Calculated properties

- Cs2F5Mn (space group P4/mmm, tetragonal): r2SCAN+U net spin moment 0.0 μ_B/atom